Calculated properties

At the r2SCAN meta-GGA level, the tetragonal RbAgC2(110) surface (P4/mmm) (slab thickness = 9.5 Å) shows a surface energy of 0.16 J/m2.
According to HSE06 hybrid DFT, the (100) surface of Pt4ZnAl3 (I4/mmm) (4.0 Å film) has a calculated band gap of 0.00 eV.
According to HSE06 hybrid DFT, a neutral germanium monovacancy (site 5 of 5) in monoclinic ordered Sn0.125Ge0.875 (C2/m) (supercell of 32 atoms) (remark: doubtful: a label or description may not fit the structure that was computed) has a density of states within about 0.4 eV of the Fermi level of 0.140 states/eV per atom.
According to DFT (PBEsol), tetragonal Ta3WMo2 (P4/mmm) has a density of states within about 0.2 eV of the Fermi level of 0.679 states/eV per atom, a shear modulus (Hill average) of 82.28 GPa, a Young's modulus (Hill average) of 222.6 GPa, an elastic constant C11 of 399.9 GPa, an elastic constant C12 of 176.5 GPa and an elastic constant C13 of 178.0 GPa.